DFT results

With r2SCAN meta-GGA, we obtain for the (01-12) surface plane of O15 Ra5 Ta4 (P-3m1, trigonal) a surface energy per unit area of 0.83 J/m2.
Calculations on the (10-11) surface plane of Bi2 In2 Sr1 (P6₃/mmc, hexagonal) with r2SCAN+rVV10 yield a surface energy per unit area of 0.61 J/m2.
Calculations on the (111) surface plane of O3 Sr1 (Aea2, orthorhombic) with r2SCAN+rVV10 (remark: may be polar) yield a surface energy per unit area of 1.02 J/m2.
With r2SCAN meta-GGA, we obtain for the (210) surface of Ag5Au4Zn2 (P-1) a surface energy per unit area of 0.92 J/m2.
Calculations on the (100) surface of ThFe2Al10 (Cmcm) with r2SCAN meta-GGA yield a surface energy per unit area of 1.32 J/m2.
Calculations on the (110) surface plane of N5 Y4 Zr1 (I4/mmm, tetragonal) with r2SCAN meta-GGA yield a surface energy per unit area of 1.16 J/m2.
Calculations on the (321) surface plane of Co1 Zr2 (I4/mcm, tetragonal) with r2SCAN meta-GGA yield a surface energy per unit area of 1.94 J/m2.
With r2SCAN meta-GGA, we obtain for the (12-33) surface of Pd4Cu3Al2 (P-3m1) a surface energy per unit area of 1.77 J/m2.
Calculations on the (110) surface plane of chalcopyrite AgGaTe₂ with r2SCAN meta-GGA yield a surface energy per unit area of 0.28 J/m2.
With r2SCAN meta-GGA, we obtain for the (21-30) surface of Ta2Ni3Si (P63/mmc) a surface energy per unit area of 2.81 J/m2.
With r2SCAN meta-GGA, we obtain for the (102) surface of Mo3MnB4 (Pm) a surface energy per unit area of 2.84 J/m2.
With r2SCAN meta-GGA, we obtain for the (110) surface plane of Al4 Be1 Cl2 Na8 O24 Si7 (P-4, tetragonal) a surface energy per unit area of 0.89 J/m2.